First-principles data

formula, symmetry, case, method, remark, result, expt.
corundum-type In₂O₃, -, +1.5% uniaxial strain along [0001], PBEsol, -, theoretical electronic band gap 1.1 eV, "unstrained In2O3 (corundum type, R-3c): band gap 3.0 eV (approximate)"
wurtzite ZnO, -, +1.8% shear strain between [1-100] and [0001], PBE0@PBE, -, theoretical minimum direct band gap 3.161 eV, "unstrained ZnO (wurtzite, P63mc): band gap 3.2 eV"
ZnCd₃Se₄, #215, -, MACE-MPA-0 (machine-learned potential), -, arithmetic mean of the Voigt and Reuss shear moduli 15.11 GPa; E_VRH 40.60 GPa; single-crystal elastic constant C11 54.38 GPa; single-crystal elastic constant C12 37.58 GPa; single-crystal elastic constant C44 22.38 GPa; Poisson's ratio (Voigt–Reuss–Hill average) 0.343, -
Ba₂CaTi₃O₉, #164, -, PBEsol, doubtful, orientationally averaged effective hole mass (harmonic average) 1.154 m₀, -